Q: What does harmonic transition-state theory on optB88-vdW//rev-vdW-DF2 give for HCN* → CH* + N* on Si-terminated tetragonal WSi2(112) with 14.5 preadsorbed Si atoms/nm² (1.24 nm² cell) (remark: the same calculation in rev-vdW-DF2 missed its lab check on clean surfaces' barriers; an adsorbed state may be short-lived; the surface itself rearranges; the search may have missed a lower arrangement of the layer)?
A: The log10 of the forward rate constant in s⁻¹ (200 °C) is 12.1, the log10 of the forward rate constant in s⁻¹ (300 °C) is 12.2 and the log10 of the forward rate constant in s⁻¹ (400 °C) is 12.3.

Q: What does r2SCAN give for an Au substitutional on Zr in baddeleyite (zirconium oxide) (charge -1)?
A: The Bader charge of Zr (one atom 3.2 Å from the defect's centre) is 2.65 e, the Bader charge of Zr (mean over 3 atoms 3.6 Å from the defect's centre) is 2.65 e, the Bader charge of Zr (one atom 3.7 Å from the defect's centre) is 2.66 e and the Bader charge of Zr (one atom 4.0 Å from the defect's centre) is 2.64 e.

Task: estimate the r2SCAN molecular dynamics result for the recoil ejection of HfF2 from the surface of non-crystalline HfO2 bearing 6.7 OH nm⁻², then with F in place of OH at 3.3 nm⁻² (kick along the outward normal to the group HfF2 as a whole with ligands that it shared with its neighbours, which has 4 Hf-O and 1 F-Hf bonds to the surface and whose Hf lies 1.91 Å below the highest atom, 1.19 nm² cell at 0 K) (remark: not checked against measurements; may be off, as the trajectory didn't conserve energy well; a learned potential made the glass; the threshold for a recoil of one of its atoms alone could be quite different).
Answer: threshold recoil energy (at which the Hf leaves as HfF2(OH)2) 13.5 eV

Task: estimate the PBEsol + non-self-consistent spin-orbit coupling on rescaled r2SCAN geometries result for a freestanding 0.78-nm-thick (10-11)-oriented thin film of niobium disilicide (NbSi2) in P6_222 (20 atomic layers, both faces Si-terminated and cut 0.67 Å above the next Si layer) (remark: partly reconstructed from the ideal cut).
Answer: density of states at the Fermi level 0.289 states/(eV atom)

Task: estimate the r2SCAN on HSE06 geometries result for C on Al's site next to Ca on Al's site in alpha-Al2O3 in R-3c (charge +1, spin 1/2, about C1 symmetry, nucleus: O with 2 Al at 1.80 to 1.83 Å and 1 Ca at 2.08 Å, with the most spin) (remark: a lower, rearranged state exists).
Answer: quadrupole coupling eQVzz/h of ¹⁷O -10.9 MHz and net spin on the atom (in its Voronoi cell) 0.611 electrons

Q: What does HSE06 ΔSCF on r2SCAN+rVV10 geometries give for a C atom (bonded to O and Co; one of 2 alike) of intact adsorbed CoCp(CO)2 on GaAs(110) (clean surface) (coverage 0.74 per nm²) (remark: its lab check passed, but had no case like this; less sure, as electrons probably drifted into a level that the hole pulls down)?
A: The core-level C 1s binding energy (from the vacuum level of the adsorbate-free surface, calibrated to one measured line) is 292.93 eV.

Q: What does HSE06 give for a vanadium substitutional on Si paired with the H interstitial in 4H-silicon carbide (4H polytype, charge 0, spin 1, on the quasi-cubic site of Si, about Cs symmetry, nucleus: Si with 4 C at 1.84 to 1.93 Å, 2.73 Å from the atom with the most spin, mean of 2 alike) (remark: the isotropic part lacks core polarization)?
A: The principal ²⁹Si hyperfine value (smallest in size) is -17.4 MHz, the principal ²⁹Si hyperfine value (middle in size) is -18.1 MHz and the principal ²⁹Si hyperfine value (largest in size) is -20.5 MHz.

Task: estimate the LAK on r2SCAN geometries result for an O atom (bonded to 2 In and 2 Ga at 1.96 to 2.42 Å) in amorphous indium-gallium oxide (1:2 In:Ga) (defect-free, quenched sample 8) (remark: such values missed their lab check; a learned potential made the glass).
Answer: quadrupole coupling C_Q of ¹⁷O 2.81 MHz

Q: What does r2SCAN on r2SCAN+rVV10 geometries give for a Si atom (in SiH2; bonded to 2 H, and to 3 Ta of the surface) of the adsorbed product of the step SiH2Cl* → SiH2* + Cl* (earlier: SiH2Cl2 dissociates at its bond to Cl) on clean Ta(110) (coverage 0.81 per nm²) (remark: the product may have lower forms)?
A: The Bader charge of Si (ground state) is 0.52 e, the Bader charge of Si (with the core hole, counting its charge) is -0.21 e and the adsorbate's gain of Bader electrons with the core hole (which overstates the charge transfer) is 1.12.

Q: What does G0W0@ωB97X-D3(BJ)//ωB97X-D3(BJ) give for gaseous Ga(iPr) (name: isopropylgallium)?
A: The binding energy of occupied level 1 (counted from the highest, with levels of like energy grouped) is 7.4 eV.

Q: What does r2SCAN+rVV10 on rev-vdW-DF2 geometries give for an ordered monolayer of the phosphonic acid C12H27O3P (R-PO(OH)2 → RPO3* + H2, R = dodecyl) on clean Ir(111) (4.49 molecules per nm², 2 per cell) (remark: this kind of calculation missed its lab check; such changes were mostly too negative)?
A: The change in work function on coating is -1.73 eV.

Q: What does RPBE give for tin (Sn) in I4_1/amd (white-tin-type structure, in shear on (110) along [001], other stresses relaxed) (remark: so low a stress is rough, and there may be a later peak; past the first instability in r2SCAN)?
A: The true shear stress (at 8.8% shear strain) is 1.24 GPa, the true shear stress (at 10.5% shear strain) is 1.30 GPa, the true shear stress (at 11.4% shear strain) is 1.28 GPa, the true shear stress (at 12.2% shear strain) is 1.25 GPa and the true shear stress (at 14% shear strain) is 1.11 GPa.

Task: estimate the HSE06 result for a Li substitutional on Al paired with a S substitutional on N in aluminum nitride (AlN) (charge 0, spin 1/2, about Cs symmetry, nucleus: S with 1 Li at 2.17 Å and 3 Al at 2.19 to 2.26 Å, part of the defect, 3.12 Å from the atom with the most spin).
Answer: quadrupole coupling eQVzz/h of ³³S 6.18 MHz, field-gradient asymmetry η 0.54, net spin on the atom (in its Voronoi cell) 0.040 electrons, net s spin on the atom (in its PAW sphere) 0.003 electrons, net p spin on the atom (in its PAW sphere) 0.028 electrons and net d spin on the atom (in its PAW sphere) 0.001 electrons

Q: What does r2SCAN on r2SCAN+rVV10 geometries give for intact adsorbed SiH2(NHtBu)2 on am-InGaZnO4 with a surface OH concentration of 6.9 per nm² (coverage 0.43 per nm²) (remark: one small patch, and a learned potential made the glass; the surface is metastable, as it has a lower form; a bond of the surface opens)?
A: The shift of the vacuum level by the adsorbate (relative to the adsorbate-free surface) is -0.08 eV.

Task: estimate the binary-encounter-Bethe (BEB) theory on G0W0 levels//ωB97X-D3(BJ) result for gaseous SbHMe (name: hydrido(methyl)antimony) (remark: not checked against measurements).
Answer: electron-impact ionization rate coefficient (Maxwellian electrons, kT = 2 eV) 6e-16 m³/s, electron-impact ionization rate coefficient (Maxwellian electrons, kT = 3 eV) 3.7e-15 m³/s, electron-impact ionization rate coefficient (Maxwellian electrons, kT = 5 eV) 1.9e-14 m³/s and electron-impact ionization rate coefficient (Maxwellian electrons, kT = 10 eV) 7.9e-14 m³/s

Q: What does HSE06 give for interstitial hydrogen in amorphous indium silicon oxide (In:Si = 14:1) (mean over sites, Fermi level at the conduction band minimum, against ½H2) (remark: a learned potential made the glass; not checked against measurements)?
A: The formation energy (charge +1) is -1.26 eV and the formation energy (charge -1, counting only the hydride at -1) is 1.59 eV.

Q: What does PBEsol give for the band of the rock of CH3 bonded to N (the 3rd highest in wavenumber of 3 such; 2 modes per cell) at the reacting site after the step SiMe3(NMe2) → SiMe3* + NMe2* on adsorbate-free β-Ga2O3(010) surface (1.4 nm² cell) (remark: not checked against measurements; the product may have lower forms; rough, from few k-points)?
A: The infrared intensity (per cell, summed over both in-plane directions) is 34 km/mol.

Task: estimate the RPBE//rev-vdW-DF2 result for atomic F adsorbed on Al-terminated Al3Ta(110) precovered with 2.9 C2H5 per nm² (1.4 nm² cell) (remark: the same calculation in rev-vdW-DF2 missed its lab check on clean surfaces).
Answer: adsorption energy (negative if bound) -4.95 eV and change in adsorption energy from the clean surface (positive if weaker) 0.17 eV

Task: estimate the PBE0-D3(BJ)/SMD//B3LYP-D4 result for acid hydrolysis of the B-O bond in B(OH)2-OSi(OH)3 (a borosilicate glass cluster model) with H3O⁺ in aqueous solution (2 further explicit waters, etchant at 1 mol/L, associative path) (remark: this method missed its lab check; probably too high, as the hydronium must stay beside the bond).
Answer: Gibbs energy barrier at 25 °C (largest rise from the reactants or any minimum reached first) 62.5 kJ/mol and log10 of the Eyring rate per bond in s⁻¹ (25 °C, 1 mol/L of etchant) 1.8

Q: What does PBEsol give for Rh impurity at the (10-12) symmetric tilt boundary with [1-210] tilt axis in hexagonal close-packed Ru (one solute atom per 0.69 nm²) (remark: only its sign in r2SCAN was checked against measurements)?
A: The Rice-Wang change in the work of separation per solute atom (negative if embrittling) (solute at its most stable site on either fracture surface) is -0.32 eV.

Task: estimate the r2SCAN+rVV10 result for a Ge DB backed by three Ge atoms near the Ge(001)/GeO2 interface (1.5 Å into the Ge from interface 2, total charge 0, reaction: Ge-H + H2O → Ge-OH + H2) (remark: one path at one site in one model; not checked against measurements).
Answer: forward barrier 1.85 eV

Task: estimate the r2SCAN result for a Zn atom (bonded to 3 O; 3.92 Å from the defect) at an O vacancy (charge +2; the missing O was bonded to 2 Ga and 1 Zn; nearest metals Ga at 2.3 Å, Zn at 2.3 Å, Ga at 2.4 Å, Ga at 3.1 Å and Ga at 3.4 Å) in amorphous gallium-zinc oxide (2:1 Ga:Zn) (remark: such values missed their lab check; a learned potential made the glass).
Answer: quadrupole coupling C_Q of ⁶⁷Zn 52.7 MHz and field-gradient asymmetry η 0.38

Task: estimate the ωB97M-V//PBE0-D3(BJ) result for the gas-phase reaction CH2CCHCHCHCCH → CH2CCCHCHCCH + H (remark: not checked against measurements).
Answer: reaction enthalpy at 298 K 359.4 kJ/mol

Q: What does PBEsol on rescaled r2SCAN geometries give for B trapped at a vacancy of Ru in RuO2 in P42/mnm (B next to 3 O, including the vacancy's formation, B taken from α-rhombohedral B, removed Ru referred to the pure element) (remark: not checked against measurements; run without spin, though r2SCAN would give the crystal moments)?
A: The solution energy (without zero-point energy) is -1.20 eV.